DFT results

HISS gives a MgW4Ir5(110) slab (P4/mmm) (slab thickness = 3.9 Å) (remark: doubtful: it includes the strain energy of another functional's geometry) a surface formation energy of 3.47 J/m².
DFT (LDA) gives a V3WRu2(010) slab (Cmmm) (slab thickness = 6.4 Å) a work function φ of 5.05 eV.
r2SCAN+SOC predicts that the (101) surface of TiNb4Mo5 (P4/mmm) (12.5 Å film) has a work function φ of 3.77 eV.
DD-RSH-CAM predicts that JBW-type silicon(IV) oxide has a theoretical largest gap near EF of 11.10 eV and a theoretical energy separation between the highest filled and lowest empty states of 11.10 eV. In the lab, SiO2 (amorphous, fused silica) shows a band gap of 8.9 eV.
MACE-MPA-0 (machine-learned potential) predicts that Mo substituting for Ta in TaNbW6 (P4/mmm) (1 in 4) has a substitution energy of 0.15 eV.
DFT (LDA) gives Cd5SeTe4 (I-4m2) (remark: doubtful: it includes the strain energy of another functional's geometry) a formation energy per atom of -0.37 eV/atom.
DFT-PBEsol gives a BaCu2In(10-10) slab (P6_3/mmc) (slab thickness = 3.9 Å) a work function φ of 3.33 eV.
SevenNet-l3i5 (machine-learned potential) gives the neutral Cl vacancy in CsCdTlCl6 (P312) (pure-element reservoirs, 27-atom supercell) a ΔEf of 0.63 eV.
DFT-PBEsol predicts that TiTaNb2N4 (P4mm) (remark: without LO-TO splitting) has a maximum zone-center phonon frequency (no LO-TO splitting) of 614 cm^-1.
hybrid DFT (HSE06) gives a CoPt4Ni(110) slab (P4/mmm) (slab thickness = 5.7 Å) (remark: doubtful: the cells may be in different spin or electronic states, so their differences needn't come from the stated change) a magnetization M of 0.91 μ_B/atom.
MS0 predicts that Nb3Mn2Ru (P4/mmm) has an electronic density of states near the Fermi level (within about 0.4 eV) of 0.582 states/eV per atom.
PBEsol+DMFT predicts that the (100) surface of Hf2Zr2VN5 (C2/m) (13.7 Å film) has a largest paramagnetic-state d-shell local moment at long times of 1.943 μB and a highest instantaneous on-site magnetic moment of the d electrons of 2.420 μB.
r2SCAN+rVV10 gives Ga replacing Al (next to 3 Ag, 6 Al and 3 Co) in Co2AgAl2 (R3m) (1/14 substitution) a maximum atom-resolved spin moment of 1.644 μB.
MS-B86bl predicts that a Cu substitutional in rhombohedral elemental antimony (R-3m) (1/32 substitution) has an electronic density of states near the Fermi level (within about 0.4 eV) of 0.376 states/eV per atom.
DFT (r2SCAN) gives a Ba6IrPt(11-20) slab (R-3) (slab thickness = 11.4 Å) a ⟨dNN⟩ of 2.983 Å, a film thickness t from the outermost nuclear positions of 10.36 Å and a shortest interatomic distance d_min of 2.771 Å.
hybrid DFT (HSE06) gives the (100) surface of AlNbO4 (I41md) (9.7 Å film) a ⟨dNN⟩ of 1.863 Å, a film thickness t from the outermost nuclear positions of 8.951 Å and a shortest interatomic distance d_min of 1.800 Å.